Compound	System	Method	Remark	Passivation reaction energy (negative if exothermic) exchanging atoms with rhombohedral Sb and graphite (Fermi level at mid-gap of 4H-SiC) [eV]
Si3≡C• center with its central C replaced by Sb near the polar-face 4H-SiC/SiO2 interface	1.0 Å from the SiO2/4H-SiC(000-1) C-face interface (interface 2), on the 4H-SiC side	HSE06	one site in one model; its depth differs with its charge; not checked against measurements	1.65